{"compound": "monoclinic HfO2", "space_group": "P21/c", "system": "Al on Hf's site next to N on O's site, charge +2, on the O site with 3 Hf at 2.04 to 2.14 Å", "method": "r2SCAN meta-GGA", "remark": "such values missed their lab check", "initial-state O 1s core-level binding-energy shift relative to the perfect crystal (single atom 1.9 Å from the defect center, lower value of the 2 inequivalent sites at that distance) [eV]": 1.92, "initial-state ΔEB(O 1s) w.r.t. perfect crystal (one atom at r = 1.9 Å from defect center, higher-valued of 2 site types at this r) [eV]": 2.26, "initial-state O 1s BE shift vs. the perfect crystal (avg. of 2 atoms, 2.4 Å from defect center) [eV]": 0.33, "initial-state O 1s core-level binding-energy shift relative to the perfect crystal (single atom 2.8 Å from the defect center, lower value of the 2 inequivalent sites at that distance) [eV]": 0.37, "initial-state ΔEB(O 1s) w.r.t. perfect crystal (one atom at r = 2.8 Å from defect center, higher-valued of 2 site types at this r) [eV]": 0.48, "initial-state O 1s BE shift vs. the perfect crystal (avg. of 2 atoms, 3.1 Å from defect center) [eV]": 0.53}
{"compound": "the aqueous cleavage of the Si-H bond of SiH(GeH3)2-H (a cluster model of SiGe) by HF", "system": "3 further explicit waters, etchant at 1 mol/L, associative path", "method": "ωB97M-V/C-PCM//B3LYP-D4", "remark": "this method missed its lab check; in ωB97M-V/SMD it lies below a neighboring minimum, so is no barrier from that side", "Gibbs free energy of the first transition state (Si-F bond formation and 2 H transfers) relative to the separated reactants at 25 °C [kJ/mol]": 86.8}